Computed values

Q: What does DFT (r2SCAN) give for Li₃Mg₅GeSb₃ (space group R3m)?
A: The occupation n_5p per Sb atom is 5.0 and the Sb 5p-band center vs. VBM (occupied states) is -2.16 eV.

Q: What does DFT (r2SCAN) give for Ti₂Pt₃Cu₃ (space group R32)?
A: The mean atoms-in-molecules (AIM) charge on Ti is 1.58 e, the mean atoms-in-molecules (AIM) charge on Pt is -1.06 e and the mean atoms-in-molecules (AIM) charge on Cu is 0.01 e.

Task: estimate the DFT (r2SCAN) result for HfZrCSe (space group P6̄m2).
Answer: ΔE_f -1.35 eV/atom

Task: estimate the r²SCAN+U result for La3VO5(OH)3 (space group P21/m).
Answer: stiffness coefficient c46 3.0 GPa

Task: estimate the DFT (r2SCAN) result for Y₃Zn₂ (space group P4/mmm).
Answer: ω_p 2.57 eV, r.m.s. Fermi speed 2.47 ×10⁵ m/s, product of electrical resistivity ρ and carrier mean free path λ 20.9 ×10⁻¹⁶ Ω m², minimum plasma frequency 1.52 eV, maximum Drude plasma frequency 2.96 eV and resistivity scaling figure of merit ρλ for the best axis 16.5 ×10⁻¹⁶ Ω m²

Task: estimate the DFT (r2SCAN) result for Cs₃MoReO₈ (space group R3m).
Answer: atomic volume 21.6 Å3/atom

Q: What does DFT (r2SCAN) give for Na4Cd3PaO8 (space group R-3m)?
A: The spontaneous magnetization is 0.055 T and the Fermi-level spin polarization is -100 %.

Task: estimate the DFT (r2SCAN) result for GaAlO3 (space group Pna21).
Answer: Pugh ratio (K/G) 2.29, P-wave velocity V_P 8.14 km s⁻¹, speed of sound (transverse waves) 4.28 km s⁻¹, average acoustic velocity 4.78 km s⁻¹, characteristic Debye temperature Θ 670 K and κ_L,min 2.1 W/(m·K)